Calculated properties

## [SrF(H2O)7]+ (solvent: water), SAP geometry, singlet spin state
B3LYP-D4/C-PCM with 12 explicit outer waters results
mean bond length from Sr to F: 2.461 Å
mean bond length from Sr to water: 2.693 Å
number of hydrogen bonds donated to the outer waters: 14
number of hydrogen bonds accepted from the outer waters: 9